DFT results

formula & symmetry & method & result \\
\hline
LaAu2Sn & Fm-3m & DFT (r2SCAN) & La 5d projected DOS at the Fermi level (states/eV per La atom) 0.43; La 4f projected DOS at the Fermi level (states/eV per La atom) 0.12; Au 5d projected DOS at the Fermi level (states/eV per Au atom) 0.060; Sn 5s projected DOS at the Fermi level (states/eV per Sn atom) 0.056; Sn 5p projected DOS at the Fermi level (states/eV per Sn atom) 0.48 \\
SrHfZr2N4 & R3m & DFT (r2SCAN) & Sr 4d projected DOS at the Fermi level (states/eV per Sr atom) 0.23; Hf 5d projected DOS at the Fermi level (states/eV per Hf atom) 0.26; Zr 4d projected DOS at the Fermi level (states/eV per Zr atom) 0.41; N 2p projected DOS at the Fermi level (states/eV per N atom) 0.071 \\